r2SCAN with HSE06 band edges gives K incorporated on the Ba sublattice (K_Ba) in barium orthogermanate [P2_1/c, no. 14] (site 4e at 0.32 0.66 0.58) an acceptor ionization energy (0/1−) of 1.28 eV and an E_CBM - E(0/1−) of 4.54 eV.
HSE06 predicts that Nb on W's site in WMoSe2S2 [P-6m2] has an acceptor ionization energy (0/1−) of 0.09 eV and an E_CBM - E(0/1−) of 1.17 eV.
HSE06 gives interstitial Li (Li_i) in vanadyl phosphate [P4/n, no. 85] an E(1+/0) - E_VBM of 2.15 eV and a donor ionization energy (1+/0) of 0.95 eV.
r2SCAN with HSE06 band edges predicts that C on P's site in BeCdGe2P4 [I-4] has an acceptor ionization energy (0/1−) of 0.04 eV and an E_CBM - E(0/1−) of 1.68 eV.